{"compound": "substitutional carbon on the selenium sublattice of an unsupported 2H-WSe2 monolayer at 2% tensile biaxial strain", "method": "rev-vdW-DF2", "remark": "a lower bound, as the guest's own compounds aren't counted; not checked against measurements", "neutral-defect formation energy (tungsten-rich, C from graphite) [eV]": 2.26, "neutral-defect formation energy (selenium-rich, C from graphite) [eV]": 2.98}
{"compound": "copper adatom on a free-standing trigonal-prismatic (2H) WS2 monolayer", "method": "DFT-HSE06", "remark": "not checked against measurements", "neutral defect formation energy referenced to fcc Cu [eV]": 2.46}
{"compound": "F substitutional at the Te site of freestanding single-layer 2H-MoTe2", "method": "rev-vdW-DF2", "remark": "a lower bound, as the guest's own compounds aren't counted; not checked against measurements", "ΔEf, neutral charge state, Mo-rich, F supplied by F2 gas [eV]": -1.34, "ΔEf, neutral charge state, Te-rich, F supplied by F2 gas [eV]": -1.07}
{"compound": "vacancy of Mo beside O on S's site in free-standing monolayer 2H-MoS2", "method": "DFT-HSE06", "remark": "not checked against measurements", "formation energy when neutral (from O2 gas, bcc Mo and α-S) [eV]": 6.57}